Computed values

| Formula | Space group | System | Functional | Remark | Result |
|---|---|---|---|---|---|
| gas-phase dissociative electron attachment e⁻ + ZrCp(OH) → Zr(OH)⁻ + Cp | - | - | ωB97M-V//ωB97X-D3(BJ) | not checked against measurements | thermochemical threshold energy at 0 K 4.04 eV |
| decomposition of surface-bound MoCl2 to surface-bound MoCl and chlorine adatom on Mo(321) | - | - | harmonic transition-state theory on rev-vdW-DF2 | this method missed its lab check on barriers | log10 of the forward rate constant in s⁻¹ (200 °C) 11.2; log10 of the forward rate constant in s⁻¹ (300 °C) 11.5; log10 of the forward rate constant in s⁻¹ (400 °C) 11.7; log10 of the backward rate constant in s⁻¹ (300 °C, per site at unit coverages) 8.3 |
| Ge dangling bond (Ge_3≡Ge•) with added F near the SiO2/Ge(001) interface | - | distance from interface 1 into the Ge: 0.7 Å | r²SCAN | one site in one model; the site was built around H, so may be tight; a lower structure may be missing; not checked against measurements | passivation reaction energy (negative if exothermic) exchanging atoms with F2 molecules (Fermi level at mid-gap of Ge) -3.46 eV; passivation reaction energy (negative if exothermic) from HF, releasing 1/2 H2 (Fermi level at mid-gap of Ge) -0.64 eV |
| InP (F-43m) with C on 3.12% of the In sites (6.1×10²⁰ cm⁻³) | - | periodic array of neutral dopants, at the undoped r2SCAN+rVV10 lattice, site symmetry 3m, no spin-orbit coupling | TASK on r2SCAN geometries | not checked against measurements; another form is close in energy, and other methods may prefer it | share of the conduction band edge on C 7.3 %; spin splitting of the conduction band edge (minority minus majority) 0.145 eV |
| the reactant complex of the gas-phase insertion NbI5 + SiF2 → Nb(SiF2I)I4 | - | singlet | PBE0-D3(BJ)//ωB97X-D3(BJ) | not checked against measurements | enthalpy at 298 K relative to the separated reactants -35.2 kJ/mol |
| TiSi2(001) (C54, bare) vs. SiO2 (amorphous, 4.1 OH/nm²) | - | initial uptake of HfCl4 after the inhibitor bis(dimethylamino)dimethylsilane (100 Pa; a full layer wherever it stays), P_prec = 10 Pa | transition-state theory on rev-vdW-DF2//r2SCAN+rVV10 (no better than guessing on published processes) | this method missed its lab check on sticking probabilities; first steps on ideal surfaces, not a film's selectivity; one patch of a glass that a learned potential made; the slab has a lower form; this approach missed its lab check on selectivity; uptake on SiO2 is rough; uptake on TiSi2(001) may be too high | log10 of the uptake rate on TiSi2(001) over that on SiO2 (150 °C) -2.5; log10 of the uptake rate on TiSi2(001) over that on SiO2 (250 °C) 2.2 |
| Mn + Xe system (two neutral atoms in free space) | - | lowest electronic state found, relative to the separated-atom limit | scalar-relativistic Hartree-Fock | not checked against measurements | interaction energy (0.3 Å apart) 8430.9 eV; interaction energy (0.35 Å apart) 5709.8 eV; interaction energy (0.4 Å apart) 4017.6 eV; interaction energy (0.45 Å apart) 2899.1 eV; interaction energy (0.5 Å apart) 2091.3 eV; interaction energy (0.6 Å apart) 1133.5 eV |
| silylation channel of the gas-phase ZrF4 + Si2H6 reaction leading to Zr(SiH3)F3 + SiH3F | - | - | ωB97X-D3(BJ) | - | Zr-Si distance (new bond in the first product) 2.72 Å; Zr-Si Mayer bond order (new bond in the first product) 0.92; Hirshfeld charge on the Zr in the first product 0.88 e; Si-F distance (new bond in the second product) 1.61 Å; Si-F Mayer bond order (new bond in the second product) 1.06; Hirshfeld charge on the Si in the second product 0.43 e |
| amorphous InGaZnO4 (cooled at 270 K/ps) | - | O atom (bonded to 2 In and 1 Zn at 1.86 to 2.08 Å), defect-free, quenched sample 2 | HSE06 on r2SCAN geometries | such values missed their lab check; a learned potential made the glass | quadrupole coupling C_Q of ¹⁷O 4.88 MHz |
| benzene adsorbed on diamond(100)-(2×1), with one H on each dimer atom | - | coverage 0.99 per nm², intact | r2SCAN+rVV10 | - | shortest nonbonded distance from adsorbate C to surface H 2.81 Å |
| 4L-WSe2 (AbA CaC AcA CbC) | - | stacking notation starts at the bottom, capitals mark anions | rev-vdW-DF2 | not checked against measurements | valence band maximum relative to the vacuum above -5.148 eV; conduction band minimum relative to the vacuum above -4.064 eV |
| adsorbate-free Ge(100) with buckled Ge-Ge dimers in a p(2×2) arrangement | - | O atom (bonded to H and C, and to Ge of the surface) of intact adsorbed iPrOH, at a coverage of 0.78/nm² | PBEsol ΔSCF on r2SCAN+rVV10 geometries | - | core-level O 1s binding energy (from the vacuum level of the adsorbate-free surface, calibrated to one measured line) 538.33 eV |
| adsorbed Si atom on the Al(111) surface | - | most favorable site, 2.0 Si atoms nm⁻² | rev-vdW-DF2 | this method missed its lab check on pure metals | adsorption energy (Si taken from solid Si, negative if exothermic) 0.62 eV |
| pristine (010) facet of Pnma NiSi (smallest lattice constant b) | - | Cl atom (bonded to Hf, and to Si of the surface) of intact adsorbed HfCl4, at a coverage of 0.89/nm² | RPBE ΔSCF on r2SCAN+rVV10 geometries | its lab check passed, but had no case like this; the thin slab distorts; the surface is metastable, as it has a lower form | core-level Cl 2p3/2 binding energy (from the Fermi level, calibrated to one measured line) 199.43 eV |
| RuO(OH) on Ru(10-11) | - | - | r2SCAN+rVV10//rev-vdW-DF2 | the same calculation in rev-vdW-DF2 missed its lab check | formation energy (against Ru(s), H2O(g) and H2(g)) -0.68 eV |
| fcc niobium dihydride | - | r2SCAN-optimized geometry | r2SCAN + SOC | - | mean Fermi velocity 6.04 ×10⁵ m/s |
| aqueous conversion of [Sn(C6H5N3)(H2O)3]²⁺ (distorted seesaw, singlet, ligand bound by 1 ring N, protonated at ring N) to [Sn(C6H5N3)(H2O)2]²⁺ (trigonal pyramidal, singlet, ligand bound by 1 ring N, protonated at ring N) | - | balanced by liquid water; ligand, in any protonation state: benzotriazole | ωB97M-V/SMD//B3LYP-D4 with no outer waters | not checked against measurements | standard Gibbs energy change at 25 °C 12.8 kJ/mol |
| B1 magnesium oxide | - | N_O defect, +1 charge state with 2 unpaired e⁻ | PBEsol | sensitive to a small gap between the defect's levels | stretching force constant between N and Mg (the 6 nearest Mg) 2.4 eV/Å² |
| gaseous SnCl(NH2)⁻ | - | doublet, anion of: amidochlorotin | ωB97X-D3(BJ) | - | Sn-Cl distance 2.547 Å; Sn-N distance 2.113 Å; Cl-Sn-N angle 96 degrees |
| the gas-phase dissociative ionization e⁻ + SnH2I → SnH2⁺ (as loosely held pieces) + I + 2 e⁻ | - | - | CCSD(T)//ωB97X-D3(BJ) | not checked against measurements | thermochemical threshold energy at 0 K 9.38 eV |
| a-HfO2 with a surface OH coverage of 6.7 per nm² | - | reaction O-H* + MoO2Br2 → O-MoOBr2(OH)*, simulation cell cross-section 1.19 nm² | optB88-vdW//r2SCAN+rVV10 | r2SCAN+rVV10 missed its lab check on barriers; one patch of a glass that a learned potential made | activation barrier (from the adsorbed state) 0.46 eV; transition-state energy (relative to the separated reactants) -1.31 eV |
| Al(N(CH3)2)2(acac)/NiAl(110) (Al/Ni-terminated) | - | acac: acetylacetonate | rev-vdW-DF2 | - | shortest bond from adsorbate Al to surface Ni 2.67 Å; shortest bond from adsorbate Al to surface Al 3.05 Å; shortest bond from adsorbate N to surface Al 2.04 Å; longest C-C bond length within the adsorbate 1.50 Å; longest Al-O bond length within the adsorbate 1.93 Å; longest C-O bond length within the adsorbate 1.30 Å |
| gold (Au) | #225 | silver on a gold site at a coherent twin boundary (CTB) on (111) | r2SCAN (VASP) | - | Bader charge of Ag (on the site nearest the fault plane) 0.3 e; shortest Ag-Au distance (on the site nearest the fault plane) 2.914 Å; displacement of Ag off its site (on the site nearest the fault plane) 0.00 Å; Bader charge of Ag (far from the fault) 0.3 e; shortest Ag-Au distance (far from the fault) 2.911 Å; displacement of Ag off its site (far from the fault) 0.00 Å |
| beta-gallium(III) oxide | #12 | C_i defect, in the q = +4 charge state | r²SCAN | such values missed their lab check, which had only other elements | initial-state Ga 2p binding-energy shift from the perfect crystal (one atom 2.6 Å from the defect's centre, the lower in value of 2 sorts there) 2.10 eV; initial-state Ga 2p binding-energy shift from the perfect crystal (one atom 2.6 Å from the defect's centre, the higher in value of 2 sorts there) 2.39 eV; initial-state Ga 2p binding-energy shift from the perfect crystal (mean over 2 atoms 2.7 Å from the defect's centre) 1.92 eV; initial-state Ga 2p binding-energy shift from the perfect crystal (mean over 2 atoms 3.2 Å from the defect's centre) 1.56 eV |
| a-SiO2 with a surface OH coverage of 4.1 per nm² | - | reaction O-H* + Ti(NMe2)4 → O-Ti(NMe2)3* + HNMe2 (Ti(NMe2)4 = tetrakis(dimethylamido)titanium) at a full inhibitor layer of acetic acid (bound by AcOH + OH* → C2H3O2* + H2O; 3.4 per nm²), lateral cell area 1.45 nm², under 10 Pa of gas | transition-state theory on HSE06-D3(BJ)//r2SCAN+rVV10 | not checked against measurements; from a constrained structure, not a true saddle; one patch of a glass that a learned potential made; the slab has a lower form; with estimated vibrations | log10 of the net rate per site in s⁻¹, ignoring competing reactions (150 °C) -11.9; log10 of the net rate per site in s⁻¹, ignoring competing reactions (250 °C) -10.6; log10 of the net rate per site in s⁻¹, ignoring competing reactions (350 °C) -9.7 |
| gaseous LaCl3(SMe2)⁻ | - | doublet, anion of: trichloro(dimethyl sulfide)lanthanum | ωB97X-D3(BJ) | - | zero-point energy 2.185 eV |
| reaction Al(N(CH3)2)(C2H5)2* → Al(N(CH3)2)(C2H5)* + C2H5* on Al/Sc-terminated Al3Sc(111) | - | - | optB88-vdW//rev-vdW-DF2 | the same calculation in rev-vdW-DF2 missed its lab check | activation barrier from the adsorbed reactant 0.54 eV; energy of the transition state relative to the gas-phase reactant -1.40 eV |
| interstitial H near the interface of amorphous HfO2 on amorphous SiO2 | - | 0.5 Å into the amorphous SiO2 from interface 2, bonded to 1 O at charge +1, bonded to 1 Si at charge -1 | HISS | one site in one model; the H stays a proton, with its electrons on the stack's own atoms; the same calculation in HSE06 missed its lab check | effective correlation energy U (charge 0) -3.15 eV |
| the gas-phase ion-pair formation e⁻ + ZrCl4 → ZrCl3⁺ + Cl⁻ + e⁻ | - | - | r2SCAN-D4//ωB97X-D3(BJ) | not checked against measurements | thermochemical threshold energy at 0 K 9.15 eV |
| an isolated pair of neutral Si and Ge atoms | - | lowest electronic state found, relative to the separate atoms | scalar-relativistic Hartree-Fock | not checked against measurements | interaction energy (0.2 Å apart) 8536.3 eV; interaction energy (0.25 Å apart) 5345.7 eV; interaction energy (0.3 Å apart) 3491.1 eV; interaction energy (0.35 Å apart) 2352.8 eV; interaction energy (0.4 Å apart) 1645.8 eV; interaction energy (0.45 Å apart) 1193.9 eV |
| SiCl2 on Ni(111) | - | - | detailed balance with unit sticking on optB88-vdW//rev-vdW-DF2 | the same calculation in rev-vdW-DF2 missed its lab check on binding energies | log10 of the desorption rate constant in s⁻¹ (200 °C) -12.4; log10 of the desorption rate constant in s⁻¹ (300 °C) -7.4; log10 of the desorption rate constant in s⁻¹ (400 °C) -3.9 |
| amorphous multicomponent oxide with In, Ga and Zn cations in a mole ratio of 4:2:3 | - | O atom (bonded to 3 In and 1 Zn; 1.89 Å from the defect) at interstitial H (charge +1; as a hydroxyl; nearest metals Zn at 2.4 Å, In at 2.4 Å, In at 2.7 Å, In at 2.8 Å and In at 3.0 Å) | HSE06 on r2SCAN geometries | such values missed their lab check; a learned potential made the glass | quadrupole coupling C_Q of ¹⁷O -2.23 MHz |